When CaMgPSbSr [Cmc2_1] is calculated with r2SCAN+rVV10, the avg. on-site spring constant k of Sr is 67 N/m, the avg. on-site spring constant k of Ca is 75 N/m, the avg. on-site spring constant k of Mg is 86 N/m, the avg. on-site spring constant k of Sb is 93 N/m and the avg. on-site spring constant k of P is 98 N/m.
We ran r2SCAN and HSE06 on EuF7Sn [P2_1] and found that its static relative permittivity is 7.